alpha-quartz O$_2$Si, pair made of the Li interstitial and a Zr dopant on a Si site
functional: hybrid DFT (HSE06)
(+/0) thermodynamic transition level above the valence band edge: 6.16 eV
(+/0) thermodynamic transition level below the conduction band edge: 1.63 eV

K2Sn(NH2)6 [R-3], N vacancy
functional: DD-RSH-CAM
remark: further charges may be stable
(+/-) thermodynamic transition level above the valence band edge: 4.99 eV
(+/-) thermodynamic transition level below the conduction band edge: 1.06 eV

PSrTe$_3$ [P2$_1$/c, No. 14], Se dopant on a P site
functional: hybrid DFT (HSE06)
(+/-) thermodynamic transition level above the valence band edge: 1.19 eV
(+/-) thermodynamic transition level below the conduction band edge: 0.66 eV
(-/3-) thermodynamic transition level above the valence band edge: 1.79 eV
(-/3-) thermodynamic transition level below the conduction band edge: 0.06 eV

hexagonal-diamond Ge, substitutional B atom
functional: hybrid DFT (HSE06)
(0/-) thermodynamic transition level above the valence band edge: 0.02 eV
(0/-) thermodynamic transition level below the conduction band edge: 0.37 eV
experiment: Ge (Fd-3m): defect level above the valence band 0.0104 eV (for B, 300 K, acceptor); Ge (diamond, Fd-3m): defect level above the valence band 0.0104 eV (for B, acceptor)